DFT results

Q: What does rev-vdW-DF2//r2SCAN+rVV10 give for the etch step (*Ge)2(*GeCl)GeCl → the surface without it + GeCl2(g) (GeCl2 leaving, with its neighbour's Cl; once the site has reacted with 1 Cl2) on clean p(2×2)-reconstructed Ge(100) surface with buckled dimers (simulation cell with a 1.28 nm² cross-section parallel to the surface) (remark: r2SCAN+rVV10 missed its lab check on barriers; a higher saddle may lie on the way; for the first to leave a perfect terrace; it's only for a move to another site; other bonds change too; the saddle covers only part of the step; the saddle may be that of another motion)?
A: The energy barrier is 1.85 eV, the reverse barrier height referenced to an intermediate is 0.48 eV and the overall energy barrier, desorption included (largest energy rise from any state to any later state) is 2.98 eV.

Task: estimate the RPBE//r2SCAN+rVV10 result for the reaction SiH2Cl2(g) → SiH2Cl* + Cl* (dissociative adsorption) at the two atoms of one dimer (bare Si and bare Si) on otherwise Cl-passivated Si(001)-2×1 surface (cell cross-section 2.36 nm² parallel to the surface) (remark: r2SCAN+rVV10 missed its lab check on barriers).
Answer: forward reaction barrier from the adsorbed state 0.17 eV, E_TS − E(separated reactants) 0.23 eV, reverse activation energy 1.49 eV and energetic span δE, max(E_j − E_i) with state j after state i 0.23 eV